Computed values

When Zr2TeSe (Pmc21) is calculated with HSE06 hybrid DFT (remark: doubtful: the cell and its end members may not have kept one structure), the energy of mixing from ZrTe and ZrSe in the Pnma structure is 53.20 meV/atom.